r2SCAN meta-GGA predicts that Sn2HfO6 in P-31m, #162 (uniaxial strain ε = -1.2% along [0001]) has a static k value of 15.9.
WC gives AlTi3Co4 in Im-3m, #229 (constrained to the Co4Ti3Fe lattice) a net magnetic moment μ of 0.31 μ_B/atom.
MACE-MPA-0 (machine-learned potential) gives Sr2ScNbO6 in Fm-3m an isotropic shear modulus μ (Hill approximation) of 86.04 GPa, a Young's modulus E in the Hill approximation of 215.6 GPa, a second-order elastic constant C11 of 281.6 GPa, a second-order elastic constant C12 of 77.10 GPa, a second-order elastic constant C44 of 76.66 GPa and a Poisson's ratio (Voigt–Reuss–Hill average) of 0.253.
PET-OMat-S (machine-learned potential) predicts that Mo3As in Pm-3n, #223 (constrained to the Nb3As lattice) has a minimum optical phonon frequency ω_min at the Γ point (imaginary modes negative) of 71.02 cm⁻¹.
DFT (PBEsol) predicts that La2O2ClBr in P4mm, #99 has a formation energy of -3.20 eV per atom.
DFT (PBEsol) predicts that CuAg2Pt3 in P-3m1, #164 (uniaxial strain ε = -2% along [11-20]) has a volume of 14.8 Å³/atom.
r2SCAN meta-GGA predicts that Pb3La4GeO4 in I4mm, #107 has a formation energy of -2.31 eV per atom.
r2SCAN meta-GGA gives Pb5S2Se2Te in R3m, #160 (uniaxial strain ε = -2% along [0001]) (remark: without LO-TO splitting) a highest phonon wavenumber at q = 0 (without LO–TO splitting) of 221 cm⁻¹.
HSE06 hybrid DFT predicts that Al4Co6NbTa in I4/mmm, #139 (-2.25% equibiaxial strain in (001)) has a volume of 11.6 Å³/atom.
r2SCAN meta-GGA predicts that MgCdTeS in Cm has a direction-averaged optical dielectric constant of 5.473 and a static refractive index n(0) averaged over directions of 2.340.
SCAN predicts that Ta2Ti2CN3 in P3m1 (on the lattice of Ta2W2CN3) has an average DOS within approximately ±0.2 eV of the Fermi level of 0.344 states/eV per atom, a spin polarization near the Fermi level of 34.01 % and a maximum spin magnetic moment on a single atom of 0.697 μ_B.
HSE06 hybrid DFT gives Cd3Hg2S4Se in R3m, #160 (constrained to the Hg2Zn3S4Se lattice) a theoretical Eg (direct) of 0.955 eV.
r2SCAN meta-GGA predicts that Ni3MnS4 in P-43m, #215 (-0.75% equibiaxial strain in (110)) has a mass per unit volume of 4.516 g/cc, a mean nearest-neighbour distance of 2.156 Å, a shortest Mn–neighbor distance in the first coordination shell of 2.140 Å, a longest center-to-vertex distance in the Mn coordination polyhedron of 2.141 Å and a relative change in the (110) interplanar spacing of 0.667 %.
MS0 gives MoTi3 in Immm, #71 (constrained to the V3Mo lattice) an average DOS within approximately ±0.2 eV of the Fermi level of 1.187 states/eV per atom and a Fermi velocity averaged over the Fermi surface of 3.390 10⁵ m/s.
DFT-LDA predicts that WScN3 in P21/m, #11 (remark: doubtful: it includes the strain energy of another functional's geometry) has a formation energy of -1.31 eV per atom.
r2SCAN meta-GGA gives Mg5OTe4 in I-4m2, #119 (remark: doubtful) an average electron effective mass of 0.20 mₑ.